Σ11 (332) coincidence site lattice (CSL) boundary in Cu | PET-MAD (a learned potential) | boundary energy 0.769 J/m² | excess volume 0.231 Å
Ru(20-23) GB with S_i at site 3 and S_Ru at the large-volume site | PET-MAD (a learned potential) | segregation energy per defect -0.991 eV | boundary energy 0.469 J/m² | excess volume 1.15 Å